First-principles data

ωB97M-V//ωB97X-D3(BJ) run on gaseous GeF3Br, name: bromotrifluorogermane finished: Ge 4s weight in the excess-electron MO of the relaxed anion = 34 %, Br 4p weight in the excess-electron MO of the relaxed anion = 31 %, F 2p weight in the excess-electron MO of the relaxed anion = 17 %, Ge 4p weight in the excess-electron MO of the relaxed anion = 12 %, root-mean-square radius of the excess electron's orbital at the optimized anion geometry = 2.0 Å